Q: What does PBE+U give for Rb6NiGe2O8 (space group P-1)?
A: The total magnetic moment per atom is 0.12 μ_B/atom.

Task: estimate the PBEsol result for Cd3MnO4 (space group Pm-3m) (-4.5% uniaxial strain along [001], other dimensions held).
Answer: total magnetic moment per atom 0.00 μ_B/atom